Simulation summary

orthorhombic Nb₂PtAu₂ (space group Immm, orthorhombic) | DFT-r2SCAN | interband ε_2 at 0.5 eV 61 | interband ε_2 at 0.75 eV 47 | interband ε_2 at 1 eV 41 | interband ε_2 at 1.25 eV 40 | interband ε_2 at 1.5 eV 32 | interband ε_2 at 2 eV 24
monoclinic YScZn₃ (space group C2/m, monoclinic) | DFT-r2SCAN | interband ε_2 at 3 eV 9.8 | interband ε_2 at 5 eV 6.6
Mo2P (space group P21/m) | DFT-r2SCAN | interband ε_2 at 0.5 eV 51 | interband ε_2 at 0.75 eV 32 | interband ε_2 at 1 eV 25 | interband ε_2 at 1.25 eV 28 | interband ε_2 at 1.5 eV 31 | interband ε_2 at 2 eV 33
orthorhombic Ca₂LaGa₃ (space group Cmmm, orthorhombic) | DFT-r2SCAN | interband ε_2 at 0.5 eV 72 | interband ε_2 at 0.75 eV 37 | interband ε_2 at 1 eV 28 | interband ε_2 at 1.25 eV 24 | interband ε_2 at 1.5 eV 24 | interband ε_2 at 2 eV 22
cubic YScRuPd (space group F4̄3m, cubic) | DFT-r2SCAN | interband ε_2 at 3 eV 9.4 | interband ε_2 at 5 eV 8.2
hexagonal PbTaS₂ (space group P6₃/mmc, hexagonal) | DFT-r2SCAN | interband ε_2 at 0.5 eV 14 | interband ε_2 at 0.75 eV 8.5 | interband ε_2 at 1 eV 10 | interband ε_2 at 1.25 eV 5.3 | interband ε_2 at 1.5 eV 15 | interband ε_2 at 2 eV 8.6
cubic Ca₃NTe (space group Pm3̄m, cubic) | DFT-r2SCAN | interband ε_2 at 0.5 eV 21 | interband ε_2 at 0.75 eV 14 | interband ε_2 at 1 eV 3.5 | interband ε_2 at 1.25 eV 1.8 | interband ε_2 at 1.5 eV 2.0 | interband ε_2 at 2 eV 1.2
orthorhombic HfPt₆Cu₅ (space group Cmmm, orthorhombic) | DFT-r2SCAN | interband ε_2 at 3 eV 18 | interband ε_2 at 5 eV 7.0
Ca2RhIn3 (space group P63/mmc) | DFT-r2SCAN | interband ε_2 at 3 eV 9.0 | interband ε_2 at 5 eV 6.1
trigonal Ag₅Ge₂O₆ (space group P3̄1m, trigonal) | DFT-r2SCAN | interband ε_2 at 3 eV 3.4 | interband ε_2 at 5 eV 4.1
MoRuB (space group Pnma) | DFT-r2SCAN | interband ε_2 at 0.5 eV 52 | interband ε_2 at 0.75 eV 34 | interband ε_2 at 1 eV 42 | interband ε_2 at 1.25 eV 31 | interband ε_2 at 1.5 eV 30 | interband ε_2 at 2 eV 34
monoclinic K₃Pb₂CeSe₆ (space group C2/m, monoclinic) | r2SCAN+rVV10 | interband ε_2 at 3 eV 3.2 | interband ε_2 at 5 eV 9.1